DFT results

We ran DFT-r2SCAN on Li2LaTa2O7 (I4/mmm) (element: Ta) and found that its avg. screening shift (Ta 4f7/2) is -0.14 eV.